{"compound": "B2 GdAg", "space_group": "#221", "method": "PBEsol", "net moment [μB per atom]": 3.62}
{"compound": "BaSb2Cr2O8", "space_group": "#148", "method": "r2SCAN", "net moment [μB per atom]": 0.46}
{"compound": "Ti2SrB2O7", "space_group": "#155", "system": "uniaxial [11-20] strain of +3%", "method": "PBEsol", "net moment [μB per atom]": 0.17}
{"compound": "HgCdPdEu", "space_group": "#216", "method": "PBEsol", "net moment [μB per atom]": 1.73}